Simulation summary

## O_3≡Si• defect near the SiO<sub>2</sub>/Si(001) interface (model 4), 3.3 Å into the amorphous SiO2 from interface 1, total charge 0, reaction: Si• + HF → Si-F + H
HSE06 results
remark: one path at one site in one model; the released atom ends up bonded, not free; the reactants have a lower arrangement; not checked against measurements
E<sub>IS</sub> relative to neutral DB + HF(g): 0.08 eV

## In dangling bond with two As and one O back bonds near the interface between HfO<sub>2</sub> and In-terminated InAs(001), 0.3 Å into the InAs from interface 1, the upper cation-terminated (001) face of InAs against HfO2, total charge 0, reaction: among the atoms of In• + HF, a step that breaks As-In and F-H and forms As-H
LC-ωPBE results
remark: one path at one site in one model; the start was held apart, and is no minimum; the path dips below its start; not checked against measurements
E<sub>IS</sub> relative to neutral DB + HF(g): -0.04 eV

## a Si dangling bond (backed by one Ge, one O and one Si) near the interface of HfO2/SiO2 on Si0.5Ge0.5(001) strained to Si, 0.4 Å into the Si0.5Ge0.5 from interface 4, the lower (001) face of Si0.5Ge0.5 against SiO2, total charge 0, reaction: among the atoms of Si• + HF, a step that breaks Hf-F and forms Si-F
r²SCAN+rVV10 results
remark: one path at one site in one model; the reactants have a lower arrangement; not checked against measurements
E<sub>IS</sub> relative to neutral DB + HF(g): -2.15 eV

## dangling bond of N3≡Ga• type near the GaN(1-100)/SiO<sub>2</sub> interface, 0.7 Å into the GaN from interface 2, total charge 0, reaction: Ga• + HF → Ga-F + H
HISS results
remark: one path at one site in one model; an end point may not be fully relaxed; not checked against measurements
E<sub>IS</sub> relative to neutral DB + HF(g): 0.02 eV
energy of the reaction-path end point relative to the neutral dangling bond and HF at infinite separation: 0.74 eV
total-energy change from separated reactants to separated products: 0.62 eV